SevenNet-l3i5 (machine-learned potential) gives Rh3Ni4 (space group I4/mmm) an arithmetic mean of the Voigt and Reuss shear moduli of 82.32 GPa, a Young's modulus (Voigt–Reuss–Hill average) of 221.9 GPa, a C$_{11}$ of 377.3 GPa, a C$_{12}$ of 137.3 GPa, a C$_{13}$ of 221.3 GPa and a C$_{33}$ of 276.1 GPa.
HSE06 predicts that N$_2$NbO$_4$Sr$_2$Ta (space group I4, #79) has an arithmetic mean of the Voigt and Reuss shear moduli of 93.49 GPa, a Young's modulus (Voigt–Reuss–Hill average) of 225.1 GPa, a mixing energy relative to SrNbNO$_2$ and SrTaNO$_2$ in the I4cm structure of 1.831 meV/atom, a Hill-averaged Poisson ratio of 0.204, a polycrystalline P-wave velocity of 6.089 km/s and a transverse acoustic velocity v$_T$ in polycrystalline form of 3.713 km/s.
SevenNet-l3i5 (machine-learned potential) predicts that Ge$_2$HfNi$_2$Si$_2$Zr$_3$ (space group Cm, #8) has an arithmetic mean of the Voigt and Reuss shear moduli of 65.86 GPa, a Young's modulus (Voigt–Reuss–Hill average) of 172.6 GPa, a largest normal-mode wavenumber at the simulation cell's Brillouin-zone center of 391.3 cm^-1, a mixing energy relative to Hf$_2$NiGeSi and Zr$_2$NiGeSi in the C2/m structure of 7.427 meV/atom, a Hill-averaged Poisson ratio of 0.310 and a polycrystalline P-wave velocity of 5.550 km/s.
PBEsol gives CGe$_4$Si$_4$Sn (space group Cm, #8) an arithmetic mean of the Voigt and Reuss shear moduli of 52.95 GPa, a Young's modulus (Voigt–Reuss–Hill average) of 131.4 GPa, a largest normal-mode wavenumber at the simulation cell's Brillouin-zone center of 693.9 cm^-1, a Hill-averaged Poisson ratio of 0.241, an estimated Vickers hardness (empirical correlation) of 7.995 GPa and a polycrystalline P-wave velocity of 5.881 km/s.
HSE06 gives Ag$_2$As$_2$Cs$_3$K (space group Pm, #6) an arithmetic mean of the Voigt and Reuss shear moduli of 6.61 GPa, a Young's modulus (Voigt–Reuss–Hill average) of 17.55 GPa, a Hill-averaged Poisson ratio of 0.327, a polycrystalline P-wave velocity of 2.363 km/s, a transverse acoustic velocity v$_T$ in polycrystalline form of 1.197 km/s and a Θ$_D$ (elastic) of 120.8 K.
Stillinger-Weber (force field) predicts that CdHg$_2$Se$_5$Zn$_2$ (space group I$\bar{4}$m2, #119) has an arithmetic mean of the Voigt and Reuss shear moduli of 24.21 GPa, a Young's modulus (Voigt–Reuss–Hill average) of 63.67 GPa, a C$_{11}$ of 98.62 GPa, a C$_{12}$ of 33.86 GPa, a C$_{13}$ of 42.84 GPa and a C$_{33}$ of 80.91 GPa.
MACE-MPA-0 (machine-learned potential) predicts that Ag$_2$AlGaO$_8$Zn$_4$ (space group Amm2, #38) has an arithmetic mean of the Voigt and Reuss shear moduli of 30.99 GPa, a Young's modulus (Voigt–Reuss–Hill average) of 85.29 GPa, a largest normal-mode wavenumber at the simulation cell's Brillouin-zone center of 680.1 cm^-1, a mixing energy relative to AgZn$_2$AlO$_4$ and AgZn$_2$GaO$_4$ in the I$\bar{4}$2m structure of 0.895 meV/atom, a Hill-averaged Poisson ratio of 0.376 and a polycrystalline P-wave velocity of 5.261 km/s.
r2SCAN gives α-AgGaO$_2$ an arithmetic mean of the Voigt and Reuss shear moduli of 48.57 GPa, a Young's modulus (Voigt–Reuss–Hill average) of 132.3 GPa, a C$_{11}$ of 259.1 GPa, a C$_{12}$ of 94.66 GPa, a C$_{13}$ of 79.75 GPa and a C$_{33}$ of 449.3 GPa.
PBEsol predicts that CdAlBiTe (space group Cm) has an arithmetic mean of the Voigt and Reuss shear moduli of 18.25 GPa, a Young's modulus (Voigt–Reuss–Hill average) of 47.80 GPa, a Hill-averaged Poisson ratio of 0.309, a polycrystalline P-wave velocity of 3.322 km/s, a transverse acoustic velocity v$_T$ in polycrystalline form of 1.744 km/s and a Θ$_D$ (elastic) of 181.2 K.
HSE06 predicts that As$_3$Ba (space group C2/m, #12) has an arithmetic mean of the Voigt and Reuss shear moduli of 21.15 GPa, a Young's modulus (Voigt–Reuss–Hill average) of 53.54 GPa, a Hill-averaged Poisson ratio of 0.266, a polycrystalline P-wave velocity of 3.524 km/s, a transverse acoustic velocity v$_T$ in polycrystalline form of 1.990 km/s and a Θ$_D$ (elastic) of 216.6 K.
MACE-MPA-0 (machine-learned potential) gives Bi$_2$Sc$_3$Te (space group C2/c, #15) an arithmetic mean of the Voigt and Reuss shear moduli of 35.94 GPa, a Young's modulus (Voigt–Reuss–Hill average) of 89.68 GPa, a largest normal-mode wavenumber at the simulation cell's Brillouin-zone center of 196.2 cm^-1, a Hill-averaged Poisson ratio of 0.247, a polycrystalline P-wave velocity of 3.903 km/s and a transverse acoustic velocity v$_T$ in polycrystalline form of 2.261 km/s.
Stillinger-Weber (force field) predicts that Cd$_3$S$_3$Te$_2$Zn$_2$ (space group Cm, #8) has an arithmetic mean of the Voigt and Reuss shear moduli of 32.12 GPa, a Young's modulus (Voigt–Reuss–Hill average) of 82.67 GPa, a Hill-averaged Poisson ratio of 0.287, a polycrystalline P-wave velocity of 4.538 km/s, a transverse acoustic velocity v$_T$ in polycrystalline form of 2.481 km/s and a Θ$_D$ (elastic) of 277.8 K.
PET-OMAD-S (machine-learned potential) gives InMg$_2$Pd (space group P4/mmm, #123) an arithmetic mean of the Voigt and Reuss shear moduli of 37.23 GPa, a Young's modulus (Voigt–Reuss–Hill average) of 96.05 GPa, a Hill-averaged Poisson ratio of 0.290, a polycrystalline P-wave velocity of 4.517 km/s, a transverse acoustic velocity v$_T$ in polycrystalline form of 2.457 km/s and a Θ$_D$ (elastic) of 310.4 K.
PET-OMat-S (machine-learned potential) gives Al$_3$C$_6$Ga$_5$ (space group Pm, #6) an arithmetic mean of the Voigt and Reuss shear moduli of 96.55 GPa, a Young's modulus (Voigt–Reuss–Hill average) of 235.8 GPa, a largest normal-mode wavenumber at the simulation cell's Brillouin-zone center of 712.2 cm^-1, a mixing energy relative to Al$_4$C$_3$ and Ga$_4$C$_3$ in the R$\bar{3}$m structure of 11.56 meV/atom, a Hill-averaged Poisson ratio of 0.221 and a polycrystalline P-wave velocity of 7.451 km/s.
r2SCAN predicts that Ti6Nb3Fe2Co (space group Cmmm) (remark: doubtful) has an arithmetic mean of the Voigt and Reuss shear moduli of 54.66 GPa, a Young's modulus (Voigt–Reuss–Hill average) of 145.7 GPa, a largest normal-mode wavenumber at the simulation cell's Brillouin-zone center of 276.9 cm^-1, a mixing energy relative to Ti$_2$NbCo and Ti$_2$NbFe in the P4/mmm structure of -26.57 meV/atom, a Hill-averaged Poisson ratio of 0.333 and a polycrystalline P-wave velocity of 5.745 km/s.
HSE06 gives Al$_2$Se$_4$Te (space group I4/m, #87) an arithmetic mean of the Voigt and Reuss shear moduli of 19.46 GPa, a Young's modulus (Voigt–Reuss–Hill average) of 42.81 GPa, a C$_{11}$ of 43.85 GPa, a C$_{12}$ of -12.48 GPa, a C$_{13}$ of 9.66 GPa and a C$_{33}$ of 82.65 GPa.